Formula  Symmetry  Case  Method  Result
NaBiHf₂O₆  Imm2, #44  -2% uniaxial strain along [001]  HSE06  cell volume per atom 13.1 Å³/atom
fluorite-type nickel disilicide  -  +2.25% biaxial strain in the (110) plane  PBEsol  lowest zone-center optical phonon frequency (negative if imaginary) 277.3 cm⁻¹